Simulation summary

* amorphous SiO2 with 4.1 OH per nm², reaction C2H2N3* + H2 → triazole + H* at a full inhibitor layer of 1,2,4-triazole (bound by triazole + OH* → C2H2N3* + H2O; 3.4 per nm²), 1.45 nm² cell, gas at 10 Pa: transition-state theory on optB88-vdW//r2SCAN+rVV10 (remark: r2SCAN+rVV10 missed its lab check on layers' densities and losses; one patch of a glass that a learned potential made; the slab has a lower form) Arrhenius parameter Ea for the rate constant from the adsorbed state at 250 °C 1.44 eV, common logarithm of the forward reaction rate coefficient (per second, from the adsorbed state) at 250 °C -3.3, log10(k_rev/s⁻¹) at 250 °C 0.0, Ea for desorption of the gaseous product (Arrhenius, 250 °C) 0.71 eV, lg(k_des/s⁻¹) for gaseous product desorption, T = 250 °C 9.5, log10 of the reaction probability at 250 °C -16.0